DFT results

Task: estimate the r2SCAN result for ScMn3Pt12 (space group P4/mmm).
Answer: local magnetic moment on Sc -0.04 μB

Task: estimate the r2SCAN result for Sc2ZnC (space group P63/mmc).
Answer: average imaginary part of the interband relative permittivity (800–2500 nm) 31

Task: estimate the r2SCAN result for MgNi3In2 (space group Cmmm).
Answer: real permittivity ε′ at 633 nm -1.6 and imaginary part of the dielectric function at 633 nm 9.3

Task: estimate the r2SCAN+rVV10 result for Rb2PaSnTe4 (space group P2/m).
Answer: local magnetic moment on Pa 0.98 μB

Task: estimate the r2SCAN+U result for Hg2CdMnO6 (space group P-1).
Answer: energy above hull (E_hull) 120 meV/atom, density 7.26 g cm⁻³ and formation enthalpy with spin-orbit coupling -0.927 eV per atom

Task: estimate the r2SCAN result for Ti5Nb2Mo5 (space group C2/m).
Answer: number of electrons in occupied 3d states per Ti atom 2.8, E_F-referenced center of mass of the occupied Ti 3d partial DOS -1.45 eV, number of electrons in occupied 4d states per Nb atom 4.3, E_F-referenced center of mass of the occupied Nb 4d partial DOS -1.92 eV, number of electrons in occupied 4d states per Mo atom 5.4 and E_F-referenced center of mass of the occupied Mo 4d partial DOS -1.87 eV

Task: estimate the r2SCAN result for La2NiAu (space group Pmn2_1).
Answer: colour parameter L* 80, CIELAB red-green coordinate a* 4, b* (CIELAB color) 2 and chroma in the CIE L*a*b* colour space 4

Task: estimate the r2SCAN result for NiPt2Zn8 (space group Immm).
Answer: real permittivity ε′ at 633 nm -11 and imaginary part of the dielectric function at 633 nm 19